Computed values

| formula | case | method | remark | result |
|---|---|---|---|---|
| amorphous In-Zn-O with In:Zn = 1:3 | O atom (bonded to 4 Zn; 3.77 Å from the defect) at interstitial H (charge -1; as H on metal; nearest metals Zn at 1.7 Å, Zn at 1.8 Å, In at 2.7 Å, Zn at 2.7 Å and Zn at 2.9 Å) | r²SCAN | such values missed their lab check; a learned potential made the glass; usually not the lowest form at this charge | ¹⁷O NMR quadrupolar coupling parameter C_Q 2.17 MHz; quadrupolar asymmetry parameter η_Q 0.28 |
| amorphous In-Ga-Zn oxide (In:Ga:Zn = 5:1:3) | O atom (bonded to 2 In and 1 Zn; 3.91 Å from the defect) at interstitial H (charge -1; as H on metal; nearest metals In at 1.8 Å, Ga at 2.0 Å, Ga at 2.6 Å, Zn at 2.8 Å and In at 3.4 Å) | r²SCAN | such values missed their lab check; a learned potential made the glass; usually not the lowest form at this charge | ¹⁷O NMR quadrupolar coupling parameter C_Q 3.73 MHz; quadrupolar asymmetry parameter η_Q 0.78 |
| glassy InGaZnO4 | O atom (bonded to 3 In and 1 Zn; 2.54 Å from the defect) at an O vacancy holding two H (charge 0; as one H on metal and a hydroxyl; the missing O was bonded to 3 In; nearest metals In at 2.0 Å, In at 2.1 Å, In at 2.3 Å, Zn at 3.0 Å and Zn at 3.2 Å) | HSE06 on r2SCAN geometries | such values missed their lab check; a learned potential made the glass; it may ionize in a larger cell; includes a lasting rearrangement of the glass | ¹⁷O NMR quadrupolar coupling parameter C_Q 1.93 MHz |
| amorphous In-Zn-O with In:Zn = 2:1 | O atom (bonded to 3 In and 1 Zn; 2.14 Å from the defect) at interstitial H (charge +1; as a hydroxyl; nearest metals Zn at 2.7 Å, In at 2.7 Å, In at 2.9 Å, Zn at 3.0 Å and In at 3.2 Å) | HSE06 on r2SCAN geometries | such values missed their lab check; a learned potential made the glass | ¹⁷O NMR quadrupolar coupling parameter C_Q 3.97 MHz |
| amorphous In-Ga-O with In:Ga = 3:1 | O atom (bonded to 2 In and 1 Ga; 2.70 Å from the defect) at an O vacancy holding two H (charge 0; as two H on metals; the missing O was bonded to 2 In and 2 Ga; nearest metals Ga at 2.1 Å, In at 2.1 Å, Ga at 2.2 Å, In at 2.5 Å and Ga at 3.3 Å) | r²SCAN | such values missed their lab check; a learned potential made the glass | ¹⁷O NMR quadrupolar coupling parameter C_Q 4.56 MHz; quadrupolar asymmetry parameter η_Q 0.84 |
| amorphous phase of In-Ga-Zn-O with 4:1:1 cation stoichiometry | O atom (bonded to 3 In and 1 Ga at 1.93 to 2.61 Å), pristine, quenched model 3 | r²SCAN | such values missed their lab check; a learned potential made the glass | ¹⁷O NMR quadrupolar coupling parameter C_Q 4.78 MHz; quadrupolar asymmetry parameter η_Q 0.08 |
| amorphous In-Zn oxide (In:Zn = 1:2) | O atom (bonded to 2 In and 2 Zn; 2.73 Å from the defect) at interstitial H (charge -1; as H on metal; nearest metals In at 1.9 Å, In at 1.9 Å, In at 3.1 Å, Zn at 3.1 Å and Zn at 3.2 Å) | HSE06 on r2SCAN geometries | such values missed their lab check; a learned potential made the glass; usually not the lowest form at this charge; the sign means little, as η is near 1 | ¹⁷O NMR quadrupolar coupling parameter C_Q -2.26 MHz |
| glassy In2O3 | O atom (bonded to 4 In; 3.61 Å from the defect) at an O vacancy (charge +2; the missing O was bonded to 3 In; nearest metals In at 2.1 Å, In at 2.1 Å, In at 2.3 Å, In at 3.5 Å and In at 3.6 Å) | HSE06 on r2SCAN geometries | such values missed their lab check; a learned potential made the glass; includes a lasting rearrangement of the glass; the sign means little, as η is near 1 | ¹⁷O NMR quadrupolar coupling parameter C_Q 2.43 MHz |
| amorphous phase of In-Ga-Zn-O with 2:1:1 cation stoichiometry | O atom (bonded to 2 In and 1 Ga; 3.41 Å from the defect) at an O vacancy (charge +2; the missing O was bonded to 2 In and 1 Ga; nearest metals In at 2.2 Å, Ga at 2.9 Å, Zn at 3.2 Å, In at 3.4 Å and Ga at 3.8 Å) | LAK on r2SCAN geometries | such values missed their lab check; a learned potential made the glass | ¹⁷O NMR quadrupolar coupling parameter C_Q 4.28 MHz |
| amorphous phase of In-Ga-Zn-O with 5:1:6 cation stoichiometry | O atom (neighbours Zn at 2.03 Å (which has 4 O), In at 2.10 Å (5 O), In at 2.11 Å (6 O), In at 2.17 Å (6 O); 3.94 Å from the defect) at an O vacancy holding one H (charge -1; as H on metal; the missing O was bonded to 1 In and 3 Zn; nearest metals Zn at 1.6 Å, Zn at 1.8 Å, In at 2.0 Å, Zn at 2.2 Å and Zn at 3.1 Å) | r²SCAN | such values missed their lab check; a learned potential made the glass; it may ionize in a larger cell; metals trap two of the electrons, and in HSE06 such forms are almost never as stable as charge +1 | ¹⁷O NMR quadrupolar coupling parameter C_Q 3.66 MHz; quadrupolar asymmetry parameter η_Q 0.51 |
| amorphous In-Ga-Zn oxide (In:Ga:Zn = 3:1:2) | O atom (bonded to 2 In, 1 Ga and 1 Zn; 3.45 Å from the defect) at an O vacancy holding one H (charge +1; as H on metal; the missing O was bonded to 3 In; nearest metals In at 2.0 Å, In at 2.3 Å, In at 2.5 Å, Zn at 3.6 Å and In at 3.7 Å) | r²SCAN | such values missed their lab check; a learned potential made the glass | ¹⁷O NMR quadrupolar coupling parameter C_Q -4.06 MHz; quadrupolar asymmetry parameter η_Q 0.85 |
| amorphous phase of In-Ga-Zn-O with 3:2:1 cation stoichiometry | O atom (bonded to 3 In and 1 Ga at 1.88 to 2.35 Å), pristine, quenched model 1 | r2SCAN with semicore states | such values missed their lab check; a learned potential made the glass | ¹⁷O NMR quadrupolar coupling parameter C_Q 1.67 MHz |
| glassy Ga2O3 | O atom (bonded to 3 Ga at 1.87 to 1.89 Å), pristine, quenched model 3 | HSE06 on r2SCAN geometries | such values missed their lab check; a learned potential made the glass | ¹⁷O NMR quadrupolar coupling parameter C_Q 6.30 MHz |
| amorphous In-Ga-O with In:Ga = 1:5 | O atom (bonded to 1 In and 3 Ga; 3.56 Å from the defect) at interstitial H (charge -1; as a hydroxyl; nearest metals Ga at 2.4 Å, Ga at 2.7 Å, In at 2.7 Å, Ga at 2.9 Å and Ga at 3.6 Å) | HSE06 on r2SCAN geometries | such values missed their lab check; a learned potential made the glass; metals trap two of the electrons, and in HSE06 such forms are almost never as stable as charge +1; includes a lasting rearrangement of the glass | ¹⁷O NMR quadrupolar coupling parameter C_Q 1.82 MHz |
| amorphous In-Ga-O with In:Ga = 1:1 | O atom (bonded to 2 In and 1 Ga; 3.30 Å from the defect) at an O vacancy (charge 0; the missing O was bonded to 1 In and 2 Ga; nearest metals Ga at 1.6 Å, In at 2.2 Å, Ga at 3.1 Å, Ga at 3.7 Å and In at 3.8 Å) | r²SCAN | such values missed their lab check; a learned potential made the glass | ¹⁷O NMR quadrupolar coupling parameter C_Q 4.81 MHz; quadrupolar asymmetry parameter η_Q 0.45 |
| amorphous phase of In-Ga-Zn-O with 2:1:3 cation stoichiometry | O atom (bonded to 2 In, 1 Ga and 1 Zn; 3.91 Å from the defect) at an O vacancy holding one H (charge -1; as H on metal; the missing O was bonded to 1 In, 1 Ga and 2 Zn; nearest metals In at 1.9 Å, Ga at 1.9 Å, Zn at 2.4 Å, Zn at 2.4 Å and Zn at 3.4 Å) | LAK on r2SCAN geometries | such values missed their lab check; a learned potential made the glass; it may ionize in a larger cell; metals trap two of the electrons, and in HSE06 such forms are almost never as stable as charge +1 | ¹⁷O NMR quadrupolar coupling parameter C_Q 1.32 MHz |
| amorphous Ga-Zn-O with Ga:Zn = 1:5 | O atom (of a hydroxyl; neighbours Ga at 1.93 Å (which has 4 O), Zn at 2.12 Å (4 O), Zn at 2.37 Å (3 O); H at 0.979 Å; 0.98 Å from the defect) at interstitial H (charge -1; as a hydroxyl; nearest metals Zn at 2.3 Å, Zn at 2.4 Å, Ga at 2.5 Å, Zn at 2.5 Å and Zn at 2.6 Å) | r²SCAN | such values missed their lab check; a learned potential made the glass; it may ionize in a larger cell; metals trap two of the electrons, and in HSE06 such forms are almost never as stable as charge +1; includes a lasting rearrangement of the glass | ¹⁷O NMR quadrupolar coupling parameter C_Q -5.13 MHz; quadrupolar asymmetry parameter η_Q 0.29 |
| amorphous Ga-Zn oxide (Ga:Zn = 5:1) | O atom (bonded to 3 Ga; 2.70 Å from the defect) at an O vacancy holding one H (charge +1; as H on metal; the missing O was bonded to 3 Ga; nearest metals Ga at 1.8 Å, Ga at 2.0 Å, Ga at 2.0 Å, Zn at 3.2 Å and Ga at 3.4 Å) | r²SCAN | such values missed their lab check; a learned potential made the glass; includes a lasting rearrangement of the glass | ¹⁷O NMR quadrupolar coupling parameter C_Q 6.61 MHz; quadrupolar asymmetry parameter η_Q 0.16 |
| amorphous phase of In-Ga-Zn-O with 2:2:1 cation stoichiometry | O atom (bonded to 2 In and 1 Ga; 2.74 Å from the defect) at interstitial H (charge -1; as a hydroxyl; nearest metals Zn at 2.5 Å, In at 2.6 Å, In at 2.6 Å, Zn at 2.9 Å and Ga at 3.0 Å) | r²SCAN | such values missed their lab check; a learned potential made the glass; metals trap two of the electrons, and in HSE06 such forms are almost never as stable as charge +1; includes a lasting rearrangement of the glass | ¹⁷O NMR quadrupolar coupling parameter C_Q 5.04 MHz; quadrupolar asymmetry parameter η_Q 0.65 |
| amorphous In-Ga-Zn oxide (In:Ga:Zn = 1:1:2) | O atom (bonded to 1 Ga and 2 Zn; to 1 Ga and 3 Zn without the defect; 3.53 Å from the defect) at interstitial H (charge +1; as a hydroxyl; nearest metals Zn at 2.3 Å, Zn at 2.6 Å, Zn at 2.6 Å, In at 2.7 Å and In at 2.8 Å) | r²SCAN | such values missed their lab check; a learned potential made the glass | ¹⁷O NMR quadrupolar coupling parameter C_Q -5.61 MHz; quadrupolar asymmetry parameter η_Q 0.61 |
| amorphous phase of In-Ga-Zn-O with 1:4:1 cation stoichiometry | O atom (bonded to 3 Ga and 1 Zn; 3.21 Å from the defect) at an O vacancy holding two H (charge +2; as one H on metal and a hydroxyl; the missing O was bonded to 1 In and 2 Ga; nearest metals Ga at 1.6 Å, Ga at 2.0 Å, In at 2.6 Å, Ga at 3.2 Å and Ga at 3.3 Å) | HSE06 on r2SCAN geometries | such values missed their lab check; a learned potential made the glass | ¹⁷O NMR quadrupolar coupling parameter C_Q 0.71 MHz |
| amorphous phase of In-Ga-Zn-O with 1:3:6 cation stoichiometry | O atom (bonded to 1 Ga and 2 Zn; 3.21 Å from the defect) at interstitial H (charge +1; as a hydroxyl; nearest metals Zn at 2.4 Å, Zn at 2.5 Å, Zn at 2.5 Å, Zn at 2.6 Å and Ga at 2.8 Å) | LAK on r2SCAN geometries | such values missed their lab check; a learned potential made the glass | ¹⁷O NMR quadrupolar coupling parameter C_Q 4.83 MHz |
| amorphous In-Zn-O with In:Zn = 1:5 | O atom (bonded to 1 In and 3 Zn at 1.94 to 2.26 Å), pristine, quenched model 2 | HSE06 on r2SCAN geometries | such values missed their lab check; a learned potential made the glass; the sign means little, as η is near 1 | ¹⁷O NMR quadrupolar coupling parameter C_Q 2.61 MHz |
| amorphous Ga-Zn oxide (Ga:Zn = 1:2) | O atom (bonded to 1 Ga and 2 Zn at 1.83 to 2.02 Å), defect-free, quenched sample 1 | LAK on r2SCAN geometries | such values missed their lab check; a learned potential made the glass | ¹⁷O NMR quadrupolar coupling parameter C_Q 4.52 MHz |